Simulation summary

## MnFePtNi in No. 47, +2.4% biaxial strain in the (001) plane
LDA results
distance from platinum to the furthest atom in its first coordination sphere: 2.599 Å
strain along the (001) plane normal: -2.355 %

## NbPt3S6Se2 in No. 10, at 2 GPa
PBE+D3(BJ) results
distance from platinum to the furthest atom in its first coordination sphere: 2.529 Å
(V − V0)/V0: -3.929 %

## Fe2Co2PtNi3 in Pmm2, -0.8% uniaxial strain along [100]
PBE results
distance from platinum to the furthest atom in its first coordination sphere: 2.620 Å
average strain perpendicular to the loading direction: 0.303 %

## FeB-type YPt in No. 62, -1.2% uniaxial strain along [001]
r2SCAN results
distance from platinum to the furthest atom in its first coordination sphere: 3.021 Å
average strain perpendicular to the loading direction: 0.459 %